DFT results

Compound; Symmetry; Case; Theory; Work function [eV]
SrAg2InGe; Imm2; (001) surface, ending in Ag over In; DFT-r2SCAN; 3.8
Ag₆SiO₄(SO₄); I4₁/amd; (1 0 1) face, top layer O, then 2 Ag, 2 O and SiO; DFT-r2SCAN; 5.3
La₉Ru₄In₅; I4/mmm; (1 1 0) face, top layer 4 La, then 2 Ru; DFT-r2SCAN; 2.4
tetragonal GeP; I4mm; (100) surface, ending in GeP over GeP; DFT-r2SCAN; 4.9